Computed values

ordered IrSi₀.₂₅Ge₀.₇₅ [Cm, No. 8] was studied in DFT (PBE), where its E_f equals -0.24 eV/atom.

Within DFT (PBE), AlAsCo₂Y₂ [P4mm, No. 99] is found to have an E_f of -0.64 eV/atom.

Within PET-OMAD-S (machine-learned potential), ordered In₀.₂₅Ga₀.₂₅Al₀.₅N [Aem2, No. 39] is found to have an E_f of -0.86 eV/atom.

Within LAK, AlInN₃Sc [P3̄m1, No. 164] (P3̄m1-ordered, unlike-pair fraction 17%) (remark: doubtful: it includes the strain energy of another functional's geometry) is found to have an E_f of -1.01 eV/atom.